Q: What does r2SCAN+rVV10 give for the (010) surface of Be5Sb2Te4 [Pnma]?
A: The surface energy γ is 0.64 J m⁻².

Task: estimate the r²SCAN result for a (11$\bar{1}$) slab of Ge$_{6}$Lu$_{2}$Ni [#12] (spin polarisation off).
Answer: surface energy γ 1.18 J m⁻²

Task: estimate the r2SCAN+rVV10 result for a (10$\bar{1}$4) slab of MoSeTe [#160] (remark: may be polar).
Answer: surface energy γ 0.92 J m⁻²

Q: What does r2SCAN+rVV10 give for the (100) surface of LaLuSe3 [Pnma]?
A: The surface energy γ is 0.80 J m⁻².